Simulation summary

single Br-for-Si substitution 3.3 Å under the mixed Ni–Si termination of NiSi(010), crystal axes b, a, c in order of increasing length; BEEF-vdW on rescaled rev-vdW-DF2 geometries (remark: the same calculation in rev-vdW-DF2 missed its lab check on pure metals); substitution energy (Br taken from gaseous HBr minus ½ H2, Si returned to solid Si): 3.34 eV; segregation energy (from the like site 5.0 Å deep, negative if this site is favored): -0.05 eV
Al in place of one Ti atom 4.6 Å below the Si/Ti-terminated C54-TiSi2(131) surface, axes a < b < c; BEEF-vdW on rescaled rev-vdW-DF2 geometries (remark: the same calculation in rev-vdW-DF2 missed its lab check on pure metals); substitution energy (Al taken from solid Al, Ti returned to solid Ti): 2.66 eV